DFT results

rev-vdW-DF2 predicts that CrBr3 in R-3 (-1.5% biaxial strain in the (0001) plane) has an electron effective mass of 1.60 electron masses.
DFT-LDA predicts that ordered Mg0.5Cd0.5GeO2 in P4mm, no. 99 has an electron effective mass of 0.50 electron masses.
DFT (PBE) gives TaNbPt6 in P4/mmm (on the lattice of TaNbCo6) a mean distance to the nearest neighbour of 2.568 Å and a mean distance from the Pt site to its 12 nearest neighbours of 2.568 Å.
DFT (r2SCAN) predicts that WTa3C4 in C2/m, no. 12 (+3% biaxial strain in the (001) plane) has a volume of 11.4 Å³ per atom.
PET-OMat-S (machine-learned potential) gives Co3Cu3Sb2 in P4mm a formation energy of 0.12 eV per atom.
DFT (PBEsol) gives SnO2 in P3221 a lowest optical phonon at the zone centre (negative if imaginary) of 96.32 cm⁻¹, a mean electronic relative permittivity of 3.964 and a long-wavelength refractive index (mean over directions) of 1.991. In experiments on SnO2 (rutile, P42/mnm), the electronic permittivity is 4 (directional average) and the refractive index is 2.006.
DFT-LDA gives GeSi2N4 in Cc, no. 9 (+0.5% uniaxial strain along [010]) (remark: doubtful) a hole mass (harmonic mean over directions) of 1.348 m_e.
SevenNet-l3i5 (machine-learned potential) gives SrCa2CO in P3m1 a formation energy of -0.84 eV per atom.
DFT (PBEsol) gives Cd2Rh in P4/mmm, no. 123 a lowest optical phonon at the zone centre (negative if imaginary) of 81.42 cm⁻¹.
DFT (r2SCAN) gives YSiGeNbSe8 in I-4m2, no. 119 a formation energy of -0.71 eV per atom.
DFT (PBEsol) gives L12 Pd3Ni (remark: doubtful) a magnetic moment of 0.36 μB per atom.
DFT (PBE) gives SnMn5Ge2 in Pbam, no. 55 a volume of 14.0 Å³ per atom.
AM05 predicts that ordered Hf0.25Zr0.75O2 in P-4m2, no. 115 (-1.5% biaxial strain in the (001) plane) has an electron effective mass of 0.87 electron masses.
DFT (PBEsol) predicts that EuO in R3m, no. 160 (remark: not the ground state) has a density of 7.142 g/cm³, a mean distance to the nearest neighbour of 2.329 Å, a lattice constant a of 3.800 Å, a lattice constant c of 9.371 Å and a mean distance from the Eu site to its 4 nearest neighbours of 2.332 Å. As measured, EuO (B1 (NaCl), Fm-3m) has a density of 8122 kg/m³.
DFT (PBE) predicts that V3Bi3N8 in Pm, no. 6 (+2.4% uniaxial strain along [100]) has an electron effective mass of 0.77 electron masses.
DFT (PBEsol) gives NaCl-type BiSc (+1% uniaxial strain along [111]) a volume of 26.3 Å³ per atom.
MACE-MPA-0 (machine-learned potential) gives Ni2Pd2Rh3 in R3m, no. 160 a volume of 13.7 Å³ per atom.
DFT (PBEsol) predicts that ordered Sn0.5Si0.5O2 in P2, no. 3 (+2.4% biaxial strain in the (010) plane, other dimensions held) has a mean distance to the nearest neighbour of 1.721 Å, a shortest distance from Si to its first shell of neighbours of 1.628 Å and a longest distance from Si to its first shell of neighbours of 1.652 Å.
DFT (PBEsol) predicts that Cd2BVO6 in R3, no. 146 has an electron effective mass of 1.06 electron masses.
DFT (PBE) predicts that Ge2BiSbTe5 in Cm (remark: doubtful: the gap is so narrow that the bands may be crossed or inverted) has a computed band gap of 0.13 eV.
DFT (PBEsol) gives TiSe in P63/mmc (-1.2% biaxial strain in the (0001) plane) (remark: without LO-TO splitting) a highest zone-center phonon of 273 cm⁻¹.
DFT (r2SCAN) gives ZnPdMgCa2 in Imm2, no. 44 (remark: doubtful: it includes the strain energy of another functional's geometry) a formation energy of -0.43 eV per atom.
DFT (PBEsol) predicts that CoPtNi in P3m1 (+1.5% uniaxial strain along [11-20], other dimensions held) has a magnetic moment of 0.89 μB per atom.
PET-OMAD-S (machine-learned potential) gives Al2GaYN4 in P-42m, no. 111 (remark: without LO-TO splitting) a highest zone-center phonon of 684 cm⁻¹.